Computed values

| compound | case | method | remark | quadrupole coupling C_Q of ¹⁷O [MHz] |
|---|---|---|---|---|
| low-density a-InGaZnO4 model with ρ = 5.53 g·cm⁻³ | O atom (bonded to 1 In, 1 Ga and 1 Zn at 1.89 to 2.16 Å), defect-free, quenched sample 2 | LAK on r2SCAN geometries | such values missed their lab check; a learned potential made the glass | 3.90 |
| amorphous In-Ga oxide (In:Ga = 1:2) | O atom (bonded to 2 In and 1 Ga at 2.01 to 2.11 Å), defect-free, quenched sample 1 | HSE06 on r2SCAN geometries | such values missed their lab check; a learned potential made the glass | 5.35 |